formula  case  theory  remark  reaction energy (from the separated reactants to the adsorbed products) [eV]
bare ruthenium(0001)  reaction RuO4 → RuO3* + O* at a full inhibitor layer of C6H6 (bound by C6H6 → C6H6*; 2.5 per nm²), lateral cell area: 1.57 nm²  optB88-vdW//r2SCAN+rVV10  not checked against measurements; includes a rearrangement of the surface; the inhibitors move aside, over an unknown barrier  -4.46